Simulation summary

compound & symmetry & method & crystal density [g/cm3] & formation energy with respect to competing phases [meV/atom] & cohesive energy per atom [eV per atom] & DOS(EF) [per eV per atom] \\
\hline
RhB & P-6m2 & r²SCAN & 9.10 & 153 & 6.10 & 0.35 \\